Simulation summary

| Compound | Space group | Method | Elastic constant C33 [GPa] | Elastic constant C44 [GPa] | Poisson's ratio (Hill average) | Vickers hardness (empirical estimate) [GPa] | Longitudinal speed of sound in a polycrystal [km/s] | Transverse speed of sound in a polycrystal [km/s] |
|---|---|---|---|---|---|---|---|---|
| trigonal InAlP$_{2}$ | P3m1 | PBEsol+D3(BJ) | 158.0 | 29.54 | 0.298 | 5.529 | 5.825 | 3.126 |
| rhombohedral Sn$_{3}$Ge$_{3}$N$_{8}$ | R3 | GGA-PBE | 265.4 | 53.05 | 0.293 | 8.853 | 5.766 | 3.120 |